Simulation summary

* Mo(110), with half a layer of O in threefold hollows (2×1), Hf atom (in C12H27HfO3; bonded to 3 O, and to 2 O of the surface) of reacted Hf(OtBu)4 (split into C12H27HfO3 (on O) and C4H9O (on Mo)), coverage 0.55 per nm²: RPBE ΔSCF on r2SCAN+rVV10 geometries (remark: its lab check passed, but had no case like this; its calibration, in a metal, may not carry over; other products may be lower; less sure for a transition metal in a compound) Hf 4f7/2 BE (vs. E_F, one-point calibration to experiment) 15.78 eV
* thermal ALD of HfSi on Si-terminated HfSi(210) (axes b < c < a) from HfCpCl3, then SiH3Cl, doses: 10 Pa for 2 s then 100 Pa for 10 s, with 5 s purges: a mean-field microkinetic model on r2SCAN+rVV10//rev-vdW-DF2 (worse than guessing on published processes) (remark: this model missed its lab check; the model has no sink for the precursor's carbon, so any that stays limits growth; no growth of HfSi, with solid SiC favoured; that may be false, as this functional puts deposition too far uphill) net growth per cycle (GPC) of Hf at 100 °C 0.00 atoms/nm², net growth per cycle (GPC) of Si at 100 °C 0.00 atoms/nm², net growth per cycle (GPC) of Hf at 200 °C 0.00 atoms/nm², net growth per cycle (GPC) of Si at 200 °C 0.00 atoms/nm², net growth per cycle (GPC) of Hf at 300 °C 0.00 atoms/nm², net growth per cycle (GPC) of Si at 300 °C 0.00 atoms/nm²
* one H2 molecule on free-standing pristine monolayer 1H-WS2: rev-vdW-DF2 on r2SCAN+rVV10 geometries (remark: r2SCAN+rVV10 missed its lab check on the few such cases measured; bonds of the sheet break open; one such state, which may not be the lowest) energy change on dissociative chemisorption from the free gas 2.84 eV
* reaction of H2O with GeF2(OH)(SiH3) in water to give GeF2(OH)2 and SiH4, undissociated molecules at 1 mol/L in pure water, no explicit solvent: ωB97M-V/SMD//B3LYP-D4 (remark: checked against only a few measurements) reaction Gibbs energy Δ_rG at 25 °C -9.3 kJ/mol, Δ_rE (electronic) 5.8 kJ/mol
* Co1 Si2 (Fm-3m, #225), (111) cleavage through a layer of substitutional Ru on Co sites, fluorite-type structure, 2.05 Ru per nm² or 1 per 4 primitive cells of the plane, neutral cell, cut between atomic planes 1.53 Å apart, with Si outermost on both sides: r2SCAN traction at a rigid opening displacement of 2.2 Å 2.16 GPa
* the reaction CHNH* → CNH* + H* on Al/Ru-terminated RuAl(110): rev-vdW-DF2 (remark: not checked against measurements) reaction energy at infinite separation of the adsorbed species 0.03 eV
* chlorine-passivated Si0.5Ge0.5(100)-2×1 surface with a single Cl bonded to every dimer atom, etch step (*Ge)(*Si)SiCl2 + HCl(g) → (*Ge)SiCl3 + *SiH (HCl breaking the Si-Si back bond; once the site has reacted with 1 HCl), 1.22 nm² cell: HSE06-D3(BJ)//r2SCAN+rVV10 with a ωB97M-V cluster correction (remark: not checked against measurements; includes the strain of a crowded layer; one random arrangement of the alloy; other bonds change too) reaction energy ΔE_r (product relative to isolated reactants) -0.81 eV
* theta-Al2O3, complex of a substitutional Si impurity at the Al site and a substitutional N impurity at the O site (Si_Al–N_O), in its lowest form at each charge: DD-r2SCAN (remark: not checked against measurements) relaxation volume (charge state +1, electron reservoir at the VBM) 0.5 Å³, trace of the relaxation volume tensor for q = +1, E_F at the CBM 7.7 Å³
* interstitial oxygen in amorphous gallium zinc oxide (Ga:Zn = 1:2), at a site where it rests at charge 0 as a peroxide ion, with O bonded to Ga at 1.94 Å, Ga at 1.94 Å, and O bonded to Zn at 2.05 Å, Zn at 2.06 Å, Fermi level at the conduction band minimum, against ½O2: HSE06 (remark: a learned potential made the glass; not checked against measurements, and a related check on crystals missed; a single hole may be bound too weakly; one site in one model) formation energy of the defect in the -1 charge state -0.27 eV
* clean monoclinic HfO2(-111) surface, ligand transfer O* + Hacnac → O-H* + acnac* (acnac = 4-iminopent-2-en-2-olate), which hands acnac to a top Hf atom (originally bonded to 6 O), 1.31 nm² cell: rev-vdW-DF2//r2SCAN+rVV10 (remark: not checked against measurements; the barrier may be largely the molecule's release from another site) activation barrier relative to the adsorbed state 0.41 eV, TS energy relative to separated reactants -1.47 eV, barrier height for the reverse reaction 0.38 eV
* Cs adatom on free-standing 1L 1H-MoTe2 with one top-face Te atom exchanged for O, at the transition state for passing through: r2SCAN+rVV10 minimum Cs–Mo separation 3.06 angstrom, E_def of the sheet 5.63 eV
* P/Hf(0001) (single adatom): transition-state theory on RPBE with PBEsol's prefactor (remark: the same calculation in r2SCAN+rVV10 missed its lab check on barriers; the program warned about an electronic state; the slab's magnetism may be an artefact) jump rate per path along the easiest diffusion direction at 25 °C 3.9e+09 s⁻¹, jump rate per path along the easiest diffusion direction at 100 °C 1.6e+10 s⁻¹, jump rate per path along the easiest diffusion direction at 250 °C 8.1e+10 s⁻¹, jump rate per path along the easiest diffusion direction at 400 °C 2e+11 s⁻¹